Calculated properties

* LuNi2B2C in I4/mmm, neutral C interstitial, 30-atom cell, from the pure elements: PET-MAD-S 1.6 (machine-learned potential) formation energy 2.11 eV
* lacunar spinel Nb₄GaSe₈, neutral vacancy on the Se sublattice (4-fold site), 26-atom cell, from the pure elements: PBE (remark: doubtful: it includes the strain energy of another functional's geometry) formation energy 2.32 eV